Simulation summary

- V_Ga near the SiO2/Al0.25Ga0.75N interface on the polar faces of Al0.25Ga0.75N, 5.8 Å deep in Al0.25Ga0.75N, measured from interface 1 (metal-polar (0001) face of Al0.25Ga0.75N against SiO2), 4 N neighbours: HISS (remark: one site in one model; a metastable level in HSE06; the defect moves or rebonds away from this site; an unsure charge correction; a broken-symmetry spin state; the same calculation in HSE06 missed its lab check) Fermi level position above the Al0.25Ga0.75N VBM where the stable charge state changes between +3 and 0 1.09 eV